Calculated properties

SrAs2Sc2O7 (R32, no. 155) was studied in r2SCAN+D3(BJ), where its formation energy equals -2.62 eV/atom. GdYIr3Ga (R3m, no. 160) was studied in PET-OMat-S (machine-learned potential) (remark: without LO-TO splitting), where its highest zone-center phonon equals 263 cm-1. Within r²SCAN, CdSn2Se2Te (P3m1, no. 156) is found to have a density of 6.374 g/cm³, a mean distance to the nearest neighbour of 2.961 Å, a lattice constant a of 4.288 Å, a lattice constant c of 10.40 Å and a mean distance from the Cd site to its 6 nearest neighbours of 2.970 Å. Y2In2AlN5 (R-3m, no. 166) was studied in AM05, where its volume equals 12.4 Å³/atom. Within PET-OMat-S (machine-learned potential), Co2PtPdSi2 (P4mm) (+1.5% uniaxial strain along [110]) is found to have a lowest optical phonon at the zone centre (negative if imaginary) of 85.19 cm⁻¹. TiW5 (P-3m1) was studied in LDA, where its formation energy equals -0.10 eV/atom. Within SevenNet-l3i5 (machine-learned potential), SrAuSb (P-6m2) is found to have a shear modulus (Hill average) of 14.71 GPa, a Young's modulus (Hill average) of 39.07 GPa, an elastic constant C11 of 87.00 GPa, an elastic constant C12 of 51.23 GPa, an elastic constant C13 of 16.38 GPa and an elastic constant C33 of 41.30 GPa. LaPtSi (I4_1md, no. 109) was studied in r2SCAN+SOC, where its density of states within about 0.2 eV of the Fermi level equals 0.596 states/eV per atom. TiPtS2Se2 (C2/m, no. 12) was studied in HSE06, where its calculated band gap equals 0.75 eV. Within PBEsol, MgK2ZnH4F2 (I4/mmm, no. 139) (remark: doubtful: the cell and its end members may not have kept one structure) is found to have an energy of mixing from MgK2ZnF6 and MgK2ZnH6 in the Fm-3m structure of -4.180 meV/atom. Pb2Sn2ZnTe5 (P3m1) was studied in PBEsol, where its bulk modulus equals 40 GPa. MgAgInSn (P3m1, no. 156) was studied in PET-MAD-S 1.6 (machine-learned potential), where its bulk modulus equals 48 GPa.